{"formula": "SrAg5", "sg": "P6/mmm", "case": "averaged over orientations, single crystal with fully diffuse surfaces", "xc": "RPBE + a Boltzmann size-effect model", "remark": "not checked against measurements; its bulk resistivity comes from a calculation that missed its lab check", "resistivity of a 5 nm wide square wire at 295 K [uOhm cm]": 36.9, "resistivity of a 10 nm wide square wire at 295 K [uOhm cm]": 23.1, "resistivity of a 20 nm wide square wire at 295 K [uOhm cm]": 16.0, "resistivity of a 50 nm wide square wire at 295 K [uOhm cm]": 11.7}
{"formula": "ZrCo2Si2", "sg": "I4/mmm", "case": "averaged over orientations, single crystal with fully diffuse surfaces", "xc": "RPBE + a Boltzmann size-effect model", "remark": "not checked against measurements; its bulk resistivity comes from a calculation that missed its lab check", "resistivity of a 5 nm wide square wire at 295 K [uOhm cm]": 44.0, "resistivity of a 10 nm wide square wire at 295 K [uOhm cm]": 29.6, "resistivity of a 20 nm wide square wire at 295 K [uOhm cm]": 22.3, "resistivity of a 50 nm wide square wire at 295 K [uOhm cm]": 18.0}
{"formula": "SrPd₅", "sg": "P6/mmm", "case": "single-crystalline, specularity parameter p = 0, average over crystal orientations", "xc": "PBEsol + a Boltzmann size-effect model", "remark": "not checked against measurements; its bulk resistivity comes from a calculation that missed its lab check", "resistivity of a 5 nm wide square wire at 295 K [uOhm cm]": 39.9, "resistivity of a 10 nm wide square wire at 295 K [uOhm cm]": 28.9, "resistivity of a 20 nm wide square wire at 295 K [uOhm cm]": 23.4, "resistivity of a 50 nm wide square wire at 295 K [uOhm cm]": 20.2}
{"formula": "NbRh", "sg": "Pmma", "case": "(111) top surface, current in that plane and perpendicular to [01-1], single crystal with fully diffuse surfaces", "xc": "PBEsol + a Boltzmann size-effect model", "remark": "not checked against measurements; its bulk resistivity comes from a calculation that missed its lab check; the lattice has imaginary phonons at 295 K in one or more functionals", "resistivity of a 5 nm wide square wire at 295 K [uOhm cm]": 71.7, "resistivity of a 10 nm wide square wire at 295 K [uOhm cm]": 59.9, "resistivity of a 20 nm wide square wire at 295 K [uOhm cm]": 54.0}
{"formula": "Ti₂PbC", "sg": "P6₃/mmc", "case": "(112̄0) surface orientation, in-plane transport direction orthogonal to [11̄00], no grain boundaries, purely diffuse surface scattering", "xc": "r2SCAN + a Boltzmann size-effect model", "remark": "not checked against measurements; its bulk resistivity comes from a calculation that missed its lab check", "resistivity of a 5 nm wide square wire at 295 K [uOhm cm]": 116, "resistivity of a 10 nm wide square wire at 295 K [uOhm cm]": 87.9, "resistivity of a 20 nm wide square wire at 295 K [uOhm cm]": 72.5}
{"formula": "B20 cobalt monosilicide", "sg": "P2₁3", "case": "(111) surface orientation, in-plane transport direction orthogonal to [101̄], no grain boundaries, purely diffuse surface scattering", "xc": "r2SCAN + a Boltzmann size-effect model", "remark": "not checked against measurements; its bulk resistivity comes from a calculation that missed its lab check; leaves out conduction by topological surface states", "resistivity of a 5 nm wide square wire at 295 K [uOhm cm]": 345, "resistivity of a 10 nm wide square wire at 295 K [uOhm cm]": 220, "resistivity of a 20 nm wide square wire at 295 K [uOhm cm]": 150}
{"formula": "AuAl", "sg": "P2₁/m", "case": "(001) single crystal, transport along [010], fully diffuse surface scattering (p = 0)", "xc": "r2SCAN + a Boltzmann size-effect model", "remark": "not checked against measurements; its bulk resistivity comes from a calculation that missed its lab check", "resistivity of a 5 nm wide square wire at 295 K [uOhm cm]": 37.4, "resistivity of a 10 nm wide square wire at 295 K [uOhm cm]": 25.8, "resistivity of a 20 nm wide square wire at 295 K [uOhm cm]": 20.0}
{"formula": "L10 PtZn", "sg": "P4/mmm", "case": "single-crystalline, specularity parameter p = 0, average over crystal orientations", "xc": "RPBE + a Boltzmann size-effect model", "remark": "not checked against measurements; its bulk resistivity comes from a calculation that missed its lab check", "resistivity of a 5 nm wide square wire at 295 K [uOhm cm]": 25.9, "resistivity of a 10 nm wide square wire at 295 K [uOhm cm]": 15.0, "resistivity of a 20 nm wide square wire at 295 K [uOhm cm]": 9.34, "resistivity of a 50 nm wide square wire at 295 K [uOhm cm]": 5.87}
{"formula": "θ-tantalum nitride", "sg": "P6̄m2", "case": "(101̄1) surface orientation, in-plane transport direction orthogonal to [1̄21̄0], no grain boundaries, purely diffuse surface scattering", "xc": "r2SCAN + a Boltzmann size-effect model", "remark": "not checked against measurements; its bulk resistivity comes from a calculation that missed its lab check", "resistivity of a 5 nm wide square wire at 295 K [uOhm cm]": 710, "resistivity of a 10 nm wide square wire at 295 K [uOhm cm]": 385, "resistivity of a 20 nm wide square wire at 295 K [uOhm cm]": 219}
{"formula": "AuCu3-type lanthanum tristannide", "case": "(001) single crystal, transport along [100], fully diffuse surface scattering (p = 0)", "xc": "r2SCAN + a Boltzmann size-effect model", "remark": "not checked against measurements; its bulk resistivity comes from a calculation that missed its lab check; the lattice has imaginary phonons at 295 K in one or more functionals", "resistivity of a 5 nm wide square wire at 295 K [uOhm cm]": 47.1, "resistivity of a 10 nm wide square wire at 295 K [uOhm cm]": 36.6, "resistivity of a 20 nm wide square wire at 295 K [uOhm cm]": 31.4}
{"formula": "CaNi₂Si₂", "sg": "I4/mmm", "case": "(111) surface orientation, in-plane transport direction orthogonal to [11̄0], no grain boundaries, purely diffuse surface scattering", "xc": "r2SCAN + a Boltzmann size-effect model", "remark": "not checked against measurements; its bulk resistivity comes from a calculation that missed its lab check", "resistivity of a 5 nm wide square wire at 295 K [uOhm cm]": 30.4, "resistivity of a 10 nm wide square wire at 295 K [uOhm cm]": 20.9, "resistivity of a 20 nm wide square wire at 295 K [uOhm cm]": 16.2}
{"formula": "tetragonal molybdenum disilicide", "case": "(101) single crystal, transport along [010], fully diffuse surface scattering (p = 0)", "xc": "r2SCAN + a Boltzmann size-effect model", "remark": "not checked against measurements; its bulk resistivity comes from a calculation that missed its lab check", "resistivity of a 5 nm wide square wire at 295 K [uOhm cm]": 107, "resistivity of a 10 nm wide square wire at 295 K [uOhm cm]": 65.7, "resistivity of a 20 nm wide square wire at 295 K [uOhm cm]": 43.1}
{"formula": "rutile-type iridium oxide", "case": "single-crystalline, specularity parameter p = 0, average over crystal orientations", "xc": "RPBE + a Boltzmann size-effect model", "remark": "not checked against measurements; its bulk resistivity comes from a calculation that missed its lab check", "resistivity of a 5 nm wide square wire at 295 K [uOhm cm]": 35.1, "resistivity of a 10 nm wide square wire at 295 K [uOhm cm]": 22.5, "resistivity of a 20 nm wide square wire at 295 K [uOhm cm]": 16.1, "resistivity of a 50 nm wide square wire at 295 K [uOhm cm]": 12.3}
{"formula": "HfNi₂Si₂", "sg": "I4/mmm", "case": "(001) surface orientation, in-plane transport direction orthogonal to [100], no grain boundaries, purely diffuse surface scattering", "xc": "r2SCAN + a Boltzmann size-effect model", "remark": "not checked against measurements; its bulk resistivity comes from a calculation that missed its lab check", "resistivity of a 5 nm wide square wire at 295 K [uOhm cm]": 44.9, "resistivity of a 10 nm wide square wire at 295 K [uOhm cm]": 29.6, "resistivity of a 20 nm wide square wire at 295 K [uOhm cm]": 22.0}
{"formula": "L12 ScIr₃", "sg": "Pm3̄m", "case": "single-crystalline, specularity parameter p = 0, average over crystal orientations", "xc": "r2SCAN with spin–orbit coupling + a Boltzmann size-effect model", "remark": "not checked against measurements; its bulk resistivity comes from a calculation that missed its lab check", "resistivity of a 5 nm wide square wire at 295 K [uOhm cm]": 42.5, "resistivity of a 10 nm wide square wire at 295 K [uOhm cm]": 35.0, "resistivity of a 20 nm wide square wire at 295 K [uOhm cm]": 31.3, "resistivity of a 50 nm wide square wire at 295 K [uOhm cm]": 29.3}
{"formula": "L12 zirconium trialuminide", "case": "single-crystalline, specularity parameter p = 0, average over crystal orientations", "xc": "r2SCAN with spin–orbit coupling + a Boltzmann size-effect model", "remark": "not checked against measurements; its bulk resistivity comes from a calculation that missed its lab check", "resistivity of a 5 nm wide square wire at 295 K [uOhm cm]": 28.7, "resistivity of a 10 nm wide square wire at 295 K [uOhm cm]": 19.1, "resistivity of a 20 nm wide square wire at 295 K [uOhm cm]": 14.3, "resistivity of a 50 nm wide square wire at 295 K [uOhm cm]": 11.5}
{"formula": "CrB-type yttrium monosilicide", "sg": "Cmcm", "case": "(101) surface orientation, in-plane transport direction orthogonal to [101̄], no grain boundaries, purely diffuse surface scattering", "xc": "r2SCAN + a Boltzmann size-effect model", "remark": "not checked against measurements; its bulk resistivity comes from a calculation that missed its lab check", "resistivity of a 5 nm wide square wire at 295 K [uOhm cm]": 127, "resistivity of a 10 nm wide square wire at 295 K [uOhm cm]": 80.6, "resistivity of a 20 nm wide square wire at 295 K [uOhm cm]": 57.8}
{"formula": "YNi₂Ge₂", "sg": "I4/mmm", "case": "(001) single crystal, transport along [100], fully diffuse surface scattering (p = 0)", "xc": "r2SCAN + a Boltzmann size-effect model", "remark": "not checked against measurements; its bulk resistivity comes from a calculation that missed its lab check", "resistivity of a 5 nm wide square wire at 295 K [uOhm cm]": 57.7, "resistivity of a 10 nm wide square wire at 295 K [uOhm cm]": 43.5, "resistivity of a 20 nm wide square wire at 295 K [uOhm cm]": 36.1}
{"formula": "L12 TiRh₃", "case": "(110) single crystal, transport along [001], fully diffuse surface scattering (p = 0)", "xc": "r2SCAN + a Boltzmann size-effect model", "remark": "not checked against measurements; its bulk resistivity comes from a calculation that missed its lab check", "resistivity of a 5 nm wide square wire at 295 K [uOhm cm]": 25.4, "resistivity of a 10 nm wide square wire at 295 K [uOhm cm]": 18.7, "resistivity of a 20 nm wide square wire at 295 K [uOhm cm]": 15.3}
{"formula": "CaCu5-type LaCu5", "sg": "P6/mmm", "case": "(11-20) top surface, current along [0001], single crystal with fully diffuse surfaces", "xc": "r2SCAN + a Boltzmann size-effect model", "remark": "not checked against measurements; its bulk resistivity comes from a calculation that missed its lab check; the phonons aren't converged", "resistivity of a 5 nm wide square wire at 295 K [uOhm cm]": 22.5, "resistivity of a 10 nm wide square wire at 295 K [uOhm cm]": 18.5, "resistivity of a 20 nm wide square wire at 295 K [uOhm cm]": 16.5}
{"formula": "Heusler LiAg₂In", "sg": "Fm3̄m", "case": "single-crystalline, specularity parameter p = 0, average over crystal orientations", "xc": "PBEsol + a Boltzmann size-effect model", "remark": "not checked against measurements; its bulk resistivity comes from a calculation that missed its lab check", "resistivity of a 5 nm wide square wire at 295 K [uOhm cm]": 24.8, "resistivity of a 10 nm wide square wire at 295 K [uOhm cm]": 15.8, "resistivity of a 20 nm wide square wire at 295 K [uOhm cm]": 11.2, "resistivity of a 50 nm wide square wire at 295 K [uOhm cm]": 8.47}
{"formula": "Al₆Re", "sg": "Cmcm", "case": "(011) surface orientation, in-plane transport direction orthogonal to [100], no grain boundaries, purely diffuse surface scattering", "xc": "r2SCAN + a Boltzmann size-effect model", "remark": "not checked against measurements; its bulk resistivity comes from a calculation that missed its lab check", "resistivity of a 5 nm wide square wire at 295 K [uOhm cm]": 82.8, "resistivity of a 10 nm wide square wire at 295 K [uOhm cm]": 61.5, "resistivity of a 20 nm wide square wire at 295 K [uOhm cm]": 50.8}
{"formula": "fcc iridium", "sg": "Fm3̄m", "case": "(001) surface orientation, in-plane transport direction orthogonal to [110], no grain boundaries, purely diffuse surface scattering", "xc": "r2SCAN + a Boltzmann size-effect model", "remark": "not checked against measurements", "resistivity of a 5 nm wide square wire at 295 K [uOhm cm]": 10.3, "resistivity of a 10 nm wide square wire at 295 K [uOhm cm]": 7.61, "resistivity of a 20 nm wide square wire at 295 K [uOhm cm]": 6.15}
{"formula": "body-centered cubic tungsten", "case": "(111) single crystal, transport along [101̄], fully diffuse surface scattering (p = 0)", "xc": "r2SCAN + a Boltzmann size-effect model", "remark": "not checked against measurements", "resistivity of a 5 nm wide square wire at 295 K [uOhm cm]": 23.5, "resistivity of a 10 nm wide square wire at 295 K [uOhm cm]": 14.2, "resistivity of a 20 nm wide square wire at 295 K [uOhm cm]": 9.48}
{"formula": "L10 PdZn", "case": "(111) surface orientation, in-plane transport direction orthogonal to [11̄0], no grain boundaries, purely diffuse surface scattering", "xc": "r2SCAN + a Boltzmann size-effect model", "remark": "not checked against measurements; its bulk resistivity comes from a calculation that missed its lab check", "resistivity of a 5 nm wide square wire at 295 K [uOhm cm]": 15.1, "resistivity of a 10 nm wide square wire at 295 K [uOhm cm]": 9.66, "resistivity of a 20 nm wide square wire at 295 K [uOhm cm]": 6.64}
{"formula": "Ni2TaAl", "sg": "Fm-3m", "case": "(110) top surface, current along [1-10], single crystal with fully diffuse surfaces", "xc": "RPBE + a Boltzmann size-effect model", "remark": "not checked against measurements; its bulk resistivity comes from a calculation that missed its lab check; the lattice has imaginary phonons at 295 K in one or more functionals", "resistivity of a 5 nm wide square wire at 295 K [uOhm cm]": 87.7, "resistivity of a 10 nm wide square wire at 295 K [uOhm cm]": 74.0, "resistivity of a 20 nm wide square wire at 295 K [uOhm cm]": 67.7}
{"formula": "L12 ZrIr3", "sg": "Pm-3m", "case": "averaged over orientations, single crystal with fully diffuse surfaces", "xc": "PBEsol + a Boltzmann size-effect model", "remark": "not checked against measurements; its bulk resistivity comes from a calculation that missed its lab check", "resistivity of a 5 nm wide square wire at 295 K [uOhm cm]": 26.1, "resistivity of a 10 nm wide square wire at 295 K [uOhm cm]": 18.0, "resistivity of a 20 nm wide square wire at 295 K [uOhm cm]": 13.9, "resistivity of a 50 nm wide square wire at 295 K [uOhm cm]": 11.4}
{"formula": "MgAlSi", "sg": "Pnma", "case": "(011) top surface, current in that plane and perpendicular to [100], single crystal with fully diffuse surfaces", "xc": "r2SCAN + a Boltzmann size-effect model", "remark": "not checked against measurements; its bulk resistivity comes from a calculation that missed its lab check", "resistivity of a 5 nm wide square wire at 295 K [uOhm cm]": 31.8, "resistivity of a 10 nm wide square wire at 295 K [uOhm cm]": 20.7, "resistivity of a 20 nm wide square wire at 295 K [uOhm cm]": 15.1}
{"formula": "C40 NbSi2", "sg": "P6222", "case": "averaged over orientations, single crystal with fully diffuse surfaces", "xc": "r2SCAN + a Boltzmann size-effect model", "remark": "not checked against measurements; its bulk resistivity comes from a calculation that missed its lab check", "resistivity of a 5 nm wide square wire at 295 K [uOhm cm]": 75.9, "resistivity of a 10 nm wide square wire at 295 K [uOhm cm]": 54.6, "resistivity of a 20 nm wide square wire at 295 K [uOhm cm]": 43.8, "resistivity of a 50 nm wide square wire at 295 K [uOhm cm]": 37.4}
{"formula": "Pt₂CdZn", "sg": "P4/mmm", "case": "single-crystalline, specularity parameter p = 0, average over crystal orientations", "xc": "PBEsol + a Boltzmann size-effect model", "remark": "not checked against measurements; its bulk resistivity comes from a calculation that missed its lab check", "resistivity of a 5 nm wide square wire at 295 K [uOhm cm]": 25.3, "resistivity of a 10 nm wide square wire at 295 K [uOhm cm]": 14.5, "resistivity of a 20 nm wide square wire at 295 K [uOhm cm]": 8.91, "resistivity of a 50 nm wide square wire at 295 K [uOhm cm]": 5.48}
{"formula": "beta-zirconium monosilicide", "sg": "Cmcm", "case": "single-crystalline, specularity parameter p = 0, average over crystal orientations", "xc": "RPBE + a Boltzmann size-effect model", "remark": "not checked against measurements; its bulk resistivity comes from a calculation that missed its lab check", "resistivity of a 5 nm wide square wire at 295 K [uOhm cm]": 62.4, "resistivity of a 10 nm wide square wire at 295 K [uOhm cm]": 38.1, "resistivity of a 20 nm wide square wire at 295 K [uOhm cm]": 25.7, "resistivity of a 50 nm wide square wire at 295 K [uOhm cm]": 18.2}
{"formula": "CsCl-type LiAg", "case": "(001) surface orientation, in-plane transport direction orthogonal to [100], no grain boundaries, purely diffuse surface scattering", "xc": "r2SCAN + a Boltzmann size-effect model", "remark": "not checked against measurements; its bulk resistivity comes from a calculation that missed its lab check", "resistivity of a 5 nm wide square wire at 295 K [uOhm cm]": 21.7, "resistivity of a 10 nm wide square wire at 295 K [uOhm cm]": 14.5, "resistivity of a 20 nm wide square wire at 295 K [uOhm cm]": 11.0}